First-principles data

Crystal & Space group & Theory & Result \\
\hline
lithium gallium chloride (LiGaCl$_{3}$) & Pnma & DFT-r2SCAN & mean phonon frequency (Li) 193 cm-1; mean phonon frequency (Ga) 182 cm-1; mean phonon frequency (Cl) 162 cm-1 \\
barium titanium tantalum oxide (Ba$_{7}$Ti$_{2}$Ta$_{4}$O$_{21}$) & R$\bar{3}$m & DFT-r2SCAN & mean phonon frequency (Ba) 112 cm-1; mean phonon frequency (Ti) 323 cm-1; mean phonon frequency (Ta) 179 cm-1; mean phonon frequency (O) 407 cm-1 \\
barium silver titanium oxide (BaAg$_{2}$TiO$_{4}$) & I222 & DFT-r2SCAN & mean phonon frequency (Ag) 96 cm-1; mean phonon frequency (Ba) 88 cm-1; mean phonon frequency (Ti) 350 cm-1; mean phonon frequency (O) 361 cm-1 \\
cerium hafnium oxide (CeHf$_{7}$O$_{16}$) & P1 & DFT-r2SCAN & mean phonon frequency (Ce) 179 cm-1; mean phonon frequency (Hf) 160 cm-1; mean phonon frequency (O) 452 cm-1 \\
Ba1 H6 O6 Sn1 & P2$_{1}$/c & DFT-r2SCAN & mean phonon frequency (Ba) 95 cm-1; mean phonon frequency (Sn) 196 cm-1; mean phonon frequency (O) 393 cm-1; mean phonon frequency (H) 1658 cm-1 \\
potassium sodium tungsten oxide (K$_{3}$NaW$_{2}$O$_{8}$) & C2/c & DFT-r2SCAN & mean phonon frequency (K) 120 cm-1; mean phonon frequency (Na) 187 cm-1; mean phonon frequency (W) 189 cm-1; mean phonon frequency (O) 423 cm-1 \\
Cu2 Ge1 Hg1 S3 Te1 & Cm & DFT-r2SCAN & mean phonon frequency (Cu) 111 cm-1; mean phonon frequency (Hg) 57 cm-1; mean phonon frequency (Ge) 191 cm-1; mean phonon frequency (Te) 123 cm-1; mean phonon frequency (S) 250 cm-1 \\
Cu1 Ge1 In1 Se4 & I$\bar{4}$ & r²SCAN+rVV10 & mean phonon frequency (Cu) 122 cm-1; mean phonon frequency (In) 124 cm-1; mean phonon frequency (Ge) 197 cm-1; mean phonon frequency (Se) 150 cm-1 \\
Ag1 Bi1 O1 Te1 & P4/nmm & DFT-r2SCAN & mean phonon frequency (Ag) 84 cm-1; mean phonon frequency (Bi) 74 cm-1; mean phonon frequency (O) 306 cm-1; mean phonon frequency (Te) 93 cm-1 \\
Co2 Ni1 O4 Si1 & Cm & r²SCAN+U & mean phonon frequency 379 cm-1; Debye temperature of the mean phonon frequency 727 K; widest phonon gap 266 cm-1; zero point energy 70.5 meV/atom; isochoric specific heat at 298 K 0.553 J/(g K) \\
ordered BaAs$_{0.5}$P$_{0.5}$ & Cm & r²SCAN+rVV10 & mean phonon frequency (Ba) 85 cm-1; mean phonon frequency (As) 129 cm-1; mean phonon frequency (P) 199 cm-1 \\
calcium iron nitride (Ca$_{3}$FeN$_{3}$) & P6$_{3}$/m & DFT-r2SCAN & mean phonon frequency 302 cm-1; Debye temperature of the mean phonon frequency 579 K; widest phonon gap 100 cm-1; zero point energy 56.1 meV/atom; isochoric specific heat at 298 K 0.659 J/(g K) \\